First-principles data

crystal  symmetry  system  functional  remark  result
ordered SnS0.5Se0.5  P4/mmm  -  r2SCAN  -  lowest optical phonon at the zone centre (negative if imaginary) -119.5 cm⁻¹
ordered HgS0.5Se0.5  P3m1  uniaxial strain ε = +1% along [0001]  r2SCAN  without LO-TO splitting  highest zone-center phonon 238 cm-1
WTiO5  Pmm2  -  PBE  doubtful: it includes the strain energy of another functional's geometry  formation energy -2.40 eV/atom
cubic Laves phase Co2Ti  -  -  LDA  doubtful: the average over energy may be far from the value at the Fermi level itself, and can even change the other way  density of states within about 0.2 eV of the Fermi level 1.448 states/eV per atom
HgSrBaP2  P3m1  lattice parameters set to BaSrHgAs2 values  LDA  doubtful  density of states within about 0.2 eV of the Fermi level 0.149 states/eV per atom
In4P2AsSb  P-4m2  -  HSE06  -  calculated band gap 0.42 eV
SrKCO3F  P-6m2  +3% biaxial (11-20) strain at constant perpendicular cell length  PBE  -  lowest optical phonon at the zone centre (negative if imaginary) 58.62 cm⁻¹; mean electronic relative permittivity 2.256; long-wavelength refractive index (mean over directions) 1.502
V2H  C2/m  +3% biaxial strain in the (001) plane, other dimensions held  PBE  -  density of states within about 0.2 eV of the Fermi level 0.759 states/eV per atom; mean Fermi velocity 3.233 10⁵ m/s; energy relative to the unstrained cell 21.48 meV/atom; mean in-plane stress, positive in tension 11.11 GPa
SbB2As3  P-3m1  -  PBE+D3(BJ)  -  volume 17.5 Å³/atom
Pb2SSe  -  sheet  rev-vdW-DF2  doubtful: the k-points may have missed a band edge, or a crossing of bands  ionization potential 4.64 eV
Zn3HgS3Se  P3m1  -  mBJ  -  hole mass (harmonic mean over directions) 0.641 m_e
VTi3Si8  Amm2  (001) in-plane biaxial strain of -0.8%  SCAN  -  density of states within about 0.4 eV of the Fermi level 0.332 states/eV per atom